NaHf4Al4C7 (No. 164) was studied in r2SCAN, where its magnetic moment equals 0.00 μ_B/atom.

ZnMnO3 (No. 148) was studied in r²SCAN+U, where its magnetic moment equals 0.60 μ_B/atom.

Within rev-vdW-DF2, Tl2SrTe2 (No. 164) is found to have a magnetic moment of 0.00 μ_B/atom.

SrSn2S3 (Imm2) was studied in r²SCAN+rVV10, where its magnetic moment equals 0.00 μ_B/atom.